We ran r²SCAN+rVV10 on a surface O atom (bonded to 2 Ti, and to Ti of the adsorbate; level with the adsorbate-free surface's top heavy atom; one of 2 alike) beside intact adsorbed TiCl4 on bare anatase TiO2(101) (coverage 0.86 per nm²) and found that its shortest bond length O-Ti is 1.94 Å, its longest bond length O-Ti is 2.05 Å and its bond length O-Ti (to the adsorbate) is 1.90 Å.